DFT results

With ωB97M-V/SMD//B3LYP-D4 with no outer waters, we obtain for the water-solvated [Ca(C6H4O2)(H2O)6] complex (capped octahedral, singlet, ligand bound by 1 phenolic O; ligand, in any protonation state: catecholate) an IAO charge on Ca of 1.77 e, an intrinsic atomic orbital charge on the catecholate ligand of -1.59 e, a mean q_IAO per H₂O ligand of -0.03 e and an IAO charge on the most positive H of 0.428 e.
Calculations on aqueous-phase [Ca(NH2OH)(H2O)7]2+ (square antiprismatic, singlet, ligand bound by 1 O on N, protonated at amine N; ligand, in any protonation state: hydroxylamine) with ωB97M-V/SMD//B3LYP-D4 with no outer waters yield an IAO charge on Ca of 1.76 e, a sum of IAO partial charges over the atoms of the NH2OH ligand of 0.08 e, a mean q_IAO per H₂O ligand of 0.02 e and an IAO charge on the most positive H of 0.426 e.
With ωB97M-V/SMD//B3LYP-D4 with no outer waters, we obtain for the water-solvated [Ca(C2H6O7P2)(H2O)5] complex (capped trigonal prismatic, singlet, ligand bound by 2 phosphoryl O, protonated at alcohol O and phosphoryl O ×2; ligand, in any protonation state: 1-hydroxyethane-1,1-diphosphonate) an IAO charge on Ca of 1.75 e, an intrinsic atomic orbital charge on the 1-hydroxyethane-1,1-diphosphonate ligand of -1.89 e, a mean q_IAO per H₂O ligand of 0.03 e and an IAO charge on the most positive H of 0.432 e.